Calculated properties

cubic CaLaCuAl (space group #216) was studied in r²SCAN, where its interband ε2 (3 eV) equals 6.0 and its interband ε2 (5 eV) equals 5.8.
Within r²SCAN, trigonal Ti₄WIr (space group #164) is found to have an interband ε2 (0.5 eV) of 51, an interband ε2 (0.75 eV) of 51, an interband ε2 (1 eV) of 45, an interband ε2 (1.25 eV) of 43, an interband ε2 (1.5 eV) of 37 and an interband ε2 (2 eV) of 29.
Within r²SCAN, ScB2C2 (space group Pbam) is found to have an interband ε2 (3 eV) of 5.4 and an interband ε2 (5 eV) of 5.9.
Within r²SCAN, monoclinic AgAuZn₄ (space group #12) is found to have an interband ε2 (0.5 eV) of 37, an interband ε2 (0.75 eV) of 37, an interband ε2 (1 eV) of 44, an interband ε2 (1.25 eV) of 36, an interband ε2 (1.5 eV) of 21 and an interband ε2 (2 eV) of 18.
Within r²SCAN, orthorhombic TaPt₂ (space group #63) is found to have an interband ε2 (3 eV) of 26 and an interband ε2 (5 eV) of 13.
Within r²SCAN, orthorhombic VW₂B₄ (space group #71) is found to have an interband ε2 (0.5 eV) of 107, an interband ε2 (0.75 eV) of 96, an interband ε2 (1 eV) of 56, an interband ε2 (1.25 eV) of 42, an interband ε2 (1.5 eV) of 31 and an interband ε2 (2 eV) of 19.
Within r²SCAN, tetragonal Mn₂CuAl (space group #99) is found to have an interband ε2 (0.5 eV) of 60, an interband ε2 (0.75 eV) of 52, an interband ε2 (1 eV) of 42, an interband ε2 (1.25 eV) of 28, an interband ε2 (1.5 eV) of 20 and an interband ε2 (2 eV) of 18.
Within r²SCAN, IrCu2Zn2 (space group C2/c) is found to have an interband ε2 (3 eV) of 13 and an interband ε2 (5 eV) of 7.8.
orthorhombic Ni₄GaSi (space group #26) was studied in r²SCAN, where its interband ε2 (3 eV) equals 9.5 and its interband ε2 (5 eV) equals 9.3.
tetragonal YCo₂B₂C (space group #139) was studied in r²SCAN, where its interband ε2 (0.5 eV) equals 23, its interband ε2 (0.75 eV) equals 40, its interband ε2 (1 eV) equals 30, its interband ε2 (1.25 eV) equals 34, its interband ε2 (1.5 eV) equals 29 and its interband ε2 (2 eV) equals 26.
AcZrAsO2 (space group Cmcm) was studied in r²SCAN, where its interband ε2 (3 eV) equals 3.2 and its interband ε2 (5 eV) equals 6.6.
Within r²SCAN, monoclinic Pd₈SiSb₂ (space group #12) is found to have an interband ε2 (0.5 eV) of 50, an interband ε2 (0.75 eV) of 40, an interband ε2 (1 eV) of 34, an interband ε2 (1.25 eV) of 36, an interband ε2 (1.5 eV) of 26 and an interband ε2 (2 eV) of 15.
Within r²SCAN, tetragonal SrMgAgSi₂ (space group #119) is found to have an interband ε2 (3 eV) of 12 and an interband ε2 (5 eV) of 7.8.
Within r²SCAN, Y4RuIr3 (space group I4/mmm) is found to have an interband ε2 (0.5 eV) of 109, an interband ε2 (0.75 eV) of 59, an interband ε2 (1 eV) of 39, an interband ε2 (1.25 eV) of 25, an interband ε2 (1.5 eV) of 16 and an interband ε2 (2 eV) of 9.4.
tetragonal ZrPd₃In₂ (space group #123) was studied in r²SCAN, where its interband ε2 (0.5 eV) equals 36, its interband ε2 (0.75 eV) equals 25, its interband ε2 (1 eV) equals 28, its interband ε2 (1.25 eV) equals 33, its interband ε2 (1.5 eV) equals 31 and its interband ε2 (2 eV) equals 13.
hexagonal Ba₅Ga₅As (space group #187) was studied in r²SCAN, where its interband ε2 (0.5 eV) equals 16, its interband ε2 (0.75 eV) equals 11, its interband ε2 (1 eV) equals 19, its interband ε2 (1.25 eV) equals 25, its interband ε2 (1.5 eV) equals 29 and its interband ε2 (2 eV) equals 18.
orthorhombic Ca₃Ag₉In₂ (space group #71) was studied in r²SCAN, where its interband ε2 (3 eV) equals 3.8 and its interband ε2 (5 eV) equals 4.3.
Within r²SCAN, SrIr4Si3 (space group P4/mmm) is found to have an interband ε2 (0.5 eV) of 61, an interband ε2 (0.75 eV) of 51, an interband ε2 (1 eV) of 19, an interband ε2 (1.25 eV) of 14, an interband ε2 (1.5 eV) of 8.7 and an interband ε2 (2 eV) of 12.
Within r²SCAN, orthorhombic Hf₆Zn₅In (space group #71) is found to have an interband ε2 (0.5 eV) of 45, an interband ε2 (0.75 eV) of 48, an interband ε2 (1 eV) of 41, an interband ε2 (1.25 eV) of 36, an interband ε2 (1.5 eV) of 25 and an interband ε2 (2 eV) of 19.
Within r²SCAN, orthorhombic Ti₂Te (space group #63) is found to have an interband ε2 (3 eV) of 13 and an interband ε2 (5 eV) of 9.8.
orthorhombic Mg₃Hf₂In₃ (space group #47) was studied in r²SCAN, where its interband ε2 (0.5 eV) equals 14, its interband ε2 (0.75 eV) equals 16, its interband ε2 (1 eV) equals 20, its interband ε2 (1.25 eV) equals 25, its interband ε2 (1.5 eV) equals 26 and its interband ε2 (2 eV) equals 25.
Within r²SCAN, tetragonal SrZnGa₂Al (space group #119) is found to have an interband ε2 (3 eV) of 21 and an interband ε2 (5 eV) of 5.5.
Within r²SCAN, monoclinic PtCu₆Zn₂ (space group #12) is found to have an interband ε2 (0.5 eV) of 112, an interband ε2 (0.75 eV) of 50, an interband ε2 (1 eV) of 27, an interband ε2 (1.25 eV) of 14, an interband ε2 (1.5 eV) of 8.5 and an interband ε2 (2 eV) of 7.4.
orthorhombic Ta₂V₃Mo₃ (space group #71) was studied in r²SCAN, where its interband ε2 (3 eV) equals 21 and its interband ε2 (5 eV) equals 16.